{"compound": "strontium silver germanide SrAg4Ge2", "space_group": "No. 65", "system": "(100) slab, film thickness 8.8 Å", "method": "HSE06 hybrid DFT", "theoretical E_gap [eV]": 0.00}
{"compound": "thallium chromium osmium oxide TlCrOsO6", "space_group": "No. 149", "method": "DFT (PBEsol)", "lowest optical-branch frequency at the BZ center (negative for an imaginary mode) [1/cm]": 26.07}
{"compound": "SrZn", "space_group": "Pnma", "method": "r2SCAN-L", "remark": "doubtful: it includes the strain energy of another functional's geometry", "ΔE_f [eV/atom]": -0.22}
{"compound": "SrMgAg5", "space_group": "I-4m2", "system": "(100) surface, 7.2 Å film", "method": "DFT (PBEsol)", "surface energy [J m-2]": 1.00}
{"compound": "Ti-Rh-Al compound Ti4Rh5Al", "space_group": "No. 123", "method": "r2SCAN meta-GGA", "N(E) within ~0.2 eV of E_F [states/eV per atom]": 0.896}
{"compound": "Ta-Nb-Mn-Ru compound TaNb3Mn2Ru6", "space_group": "No. 107", "method": "AM05", "magnetic moment per atom [μB/atom]": 0.72}
{"compound": "zirconium tungsten vanadium carbide Zr2WVC4", "space_group": "No. 160", "system": "(11-20) slab, film thickness 4.7 Å", "method": "DFT (PBEsol)", "WF [eV]": 3.86}
{"compound": "Sc3Sb2S", "space_group": "No. 164", "method": "DFT-LDA", "N(E) within ~0.4 eV of E_F [states/eV per atom]": 0.386}